Calculated properties

According to r²SCAN+rVV10, AcCu3 (Immm) has a volume per atom of 18 Å³/atom.
According to DFT-r2SCAN, Ba2Cu4ScO3 (I4/mmm) has a volume per atom of 17 Å³/atom.
According to r²SCAN+rVV10, monoclinic Cd2Zn2PSe2Br (Pc, no. 7) has a volume per atom of 26 Å³/atom.
At the DFT-r2SCAN level, AgCu2PtO4 (Pnnm) shows a volume per atom of 12 Å³/atom.
According to r²SCAN+rVV10, monoclinic Sr7Pb2V2N6 (C2/m, no. 12) has a volume per atom of 22 Å³/atom.
According to DFT-HSE06, tetragonal ZnInS2Cl (P-4, no. 81) has a volume per atom of 25 Å³/atom.
According to DFT-r2SCAN, cubic Fe3PtB (Pm-3m, no. 221) has a volume per atom of 12 Å³/atom.
At the DFT-r2SCAN level, hexagonal BaAuAs (P6_3/mmc, no. 194) shows a volume per atom of 28 Å³/atom.
At the DFT-r2SCAN level, tetragonal HfMo2O8 (P4/nnc, no. 126) shows a volume per atom of 15 Å³/atom.
According to r²SCAN+rVV10, orthorhombic BaGeC (Immm, no. 71) has a volume per atom of 24 Å³/atom.
According to DFT-r2SCAN, triclinic Ba11As4Se5 (P1, no. 1) has a volume per atom of 36 Å³/atom.
According to r²SCAN+rVV10, ZnSnP2 (Pna21) has a volume per atom of 22 Å³/atom.